First-principles data

| Crystal | Case | Theory | Remark | NQCC C_Q for ¹⁷O [MHz] |
|---|---|---|---|---|
| a-In–Ga–Zn–O with cation ratio In:Ga:Zn = 1:4:1 | O atom (bonded to 2 In and 1 Ga; 4.00 Å from the defect) at an O vacancy (charge 0; the missing O was bonded to 1 In and 2 Ga; nearest metals Ga at 1.3 Å, In at 1.9 Å, Ga at 2.0 Å, Zn at 3.3 Å and Ga at 3.4 Å) | HSE06 on r2SCAN geometries | such values missed their lab check; a learned potential made the glass | 6.11 |
| amorphous In-Ga-Zn oxide (In:Ga:Zn = 4:1:1) | O atom (bonded to 4 In; 2.74 Å from the defect) at interstitial H (charge -1; as H on metal; nearest metals Zn at 1.7 Å, In at 1.9 Å, In at 3.1 Å, Zn at 3.2 Å and In at 3.2 Å) | HSE06 on r2SCAN geometries | such values missed their lab check; a learned potential made the glass; usually not the lowest form at this charge; the sign means little, as η is near 1 | -2.22 |